Computed values

Compound & Space group & Case & Theory & Remark & Result \\
\hline
CuGaSeTe & No. 123 & - & r²SCAN & - & DOS within ~0.2 eV of EF 0.408 states/eV per atom; mean Fermi velocity ⟨vF⟩ 7.372 10⁵ m/s \\
Pt2SnTe6 & No. 164 & uniaxial [1-100] strain of -3%, laterally clamped & r²SCAN+D3(BJ) & - & DOS within ~0.2 eV of EF 0.415 states/eV per atom \\
CuZn2O3 & No. 156 & - & r²SCAN & - & DOS within ~0.2 eV of EF 0.465 states/eV per atom \\
ordered Ta0.2Nb0.8N & No. 12 & pressure: 10 GPa & GGA-PBEsol & - & DOS within ~0.2 eV of EF 0.396 states/eV per atom \\
RhPtO4 & Cmmm & +1.5% uniaxial strain along [010], other dimensions held & LDA & doubtful: the average over energy may be far from the value at the Fermi level itself, and can even change the other way & DOS within ~0.2 eV of EF 0.677 states/eV per atom \\
TaMoC2 & No. 164 & - & LDA & - & DOS within ~0.2 eV of EF 0.561 states/eV per atom; mean Fermi velocity ⟨vF⟩ 3.943 10⁵ m/s \\
palladium silicide (Pd2Si) & No. 194 & pressure: 20 GPa & r²SCAN & - & DOS within ~0.2 eV of EF 0.373 states/eV per atom \\
La2GaAl2As & No. 44 & +1.6% equibiaxial strain in (001) & GGA-PBEsol & - & DOS within ~0.2 eV of EF 0.248 states/eV per atom; elastic strain energy 4.287 meV/atom; avg. in-plane stress (+ = tension) 1.854 GPa \\